First-principles data

Formula  System  Method  Remark  Energy barrier measured from the isolated adsorbed reactants [eV]
reaction Ru(PhEt)(chd)* + O* → Ru(cyclo[C(CHCH3)CHCHCHCHCH])(chd)* + OH* on Ru(10-11)  PhEt: ethylbenzene, chd: 1,3-cyclohexadiene  RPBE//rev-vdW-DF2  -  1.73
reaction Mo(PhMe)* + O* → Mo(cyclo[C(CH2)CHCHCHCHCH])* + OH* on Mo(110)  -  RPBE//rev-vdW-DF2  the barrier may be far too high, as the path may not begin at the reactant's lowest pose  1.91
the reaction CH3OH* + F* → CH3O* + HF* on Rh(111)  -  rev-vdW-DF2  this method missed its lab check; a lower minimum lies just before the saddle  0.09
the reaction Ir(MeCp)(cod)* + O* → Ir(cyclo[CCH2CH2CHCHCH2CH2CH])(MeCp)* + OH* on Ir(111)  cod: 1,5-cyclooctadiene  RPBE//rev-vdW-DF2  a lower path, on which other bonds change too, may exist  1.40